Calculations on Gd12Mn6Sn [Im-3] with PBE+U yield a length of lattice vector a of 9.938 Å. With DFT-r2SCAN, we obtain for the yttrium scandium aluminum nitride YSc2Al2N5 [R3m, No. 160] a D_calc of 4.660 g cm⁻³, a nearest-neighbor distance averaged over all atoms of 2.188 Å, a length of lattice vector a of 3.126 Å, a lattice parameter c of 38.26 Å and a mean bond length between the Al site and its 6 nearest neighbours of 2.131 Å.